Computed values

[r²SCAN] rock-salt SnTe (space group Fm-3m), Mn substituting for Sn, 1 in 16: ΔE_sub = -0.33 eV
[MACE-MPA-0 (machine-learned potential)] tetragonal AgBa2IrN (space group P4/mmm), N-site P (P_{N}), 1 in 6: ΔE_sub = -0.54 eV
[optB88-vdW] trigonal NbS3SeSn (space group P3m1), Sn-site Bi (Bi_{Sn}) (next to 6 S), 1 in 6 (remark: doubtful: it includes the strain energy of another functional's geometry): ΔE_sub = 1.37 eV
[r2SCAN+SOC] trigonal Au3BiIn4Sn (space group P3m1), In-site Zn (Zn_{In}) (site 4 of 4), 1 in 16 (remark: doubtful: it includes the strain energy of another functional's geometry): ΔE_sub = 0.29 eV
[r²SCAN] romarchite (tin monoxide), Sn-site Te (Te_{Sn}), 1 in 16 (remark: doubtful: it includes the strain energy of another functional's geometry): ΔE_sub = 3.50 eV
[SCAN+rVV10] cubic GaIr2Ni (space group Fm-3m), Ir-site Ru (Ru_{Ir}), 1 in 16 (remark: doubtful: it includes the strain energy of another functional's geometry): ΔE_sub = -0.31 eV
[PET-MAD-S 1.6 (machine-learned potential)] orthorhombic C4Ta3Zr (space group Pmmm), Zr-site Sc (Sc_{Zr}), 1 in 4: ΔE_sub = -0.12 eV
[r²SCAN] triclinic C2O2Rb (space group P-1), C-site As (As_{C}), 1 in 12: ΔE_sub = 1.91 eV
[MACE-MPA-0+D3(BJ) (machine-learned potential)] monoclinic ordered Sn0.25Ge0.75O2 (space group P2/m), O-site Cl (Cl_{O}) (site 3 of 4), 1 in 32: ΔE_sub = 3.23 eV
[HSE] HfZr2Se3Te3, Br substituting for Te (site 3 of 3) in a sheet, 1 in 9 (remark: doubtful: it includes the strain energy of another functional's geometry): ΔE_sub = -0.64 eV
[MACE-MPA-0 (machine-learned potential)] cubic HfInMn4 (space group F-43m), Hf-site Zr (Zr_{Hf}), 1 in 4: ΔE_sub = 0.07 eV
[MS0] monoclinic C3N4Ti8 (space group C2/m), C-site P (P_{C}) (site 2 of 2), 1 in 6 (remark: doubtful: it includes the strain energy of another functional's geometry): ΔE_sub = 2.02 eV
[rVV10] Bi8Te3 (space group C2/m), Sn substituting for Bi (site 4 of 4), 1 in 24 (remark: doubtful): ΔE_sub = 0.36 eV
[r²SCAN] cubic O6Ra2SnZr (space group Fm-3m), Ra-site K (K_{Ra}), 1 in 8: ΔE_sub = 4.37 eV
[HSE] tetragonal CoPPd (space group P4/nmm), Co-site Rh (Rh_{Co}), 1 in 8: ΔE_sub = -0.77 eV
[GGA-PBEsol] hexagonal Co3Ir3MoW (space group P-6m2), Co-site Pd (Pd_{Co}), 1 in 9: ΔE_sub = 0.24 eV